Computed values

La6GeSb2Se3 (space group C2/m) | r2SCAN+rVV10 | minimum La–Ge interatomic distance: 3.05 Å | minimum La–Se interatomic distance: 3.08 Å | minimum La–Sb interatomic distance: 3.18 Å